According to DFT-r2SCAN, a Ga atom (bonded to 4 O; 2.51 Å from the defect) at interstitial H (charge +1; as a hydroxyl; nearest metals Zn at 2.4 Å, Ga at 2.5 Å, In at 2.8 Å, In at 2.9 Å and Zn at 2.9 Å) in InGaZnO4 in the amorphous phase (remark: such values missed their lab check; a learned potential made the glass; includes a lasting rearrangement of the glass; the sign means little, as η is near 1) has a quadrupole coupling C_Q of ⁷¹Ga of -5.7 MHz and a field-gradient asymmetry η of 0.99.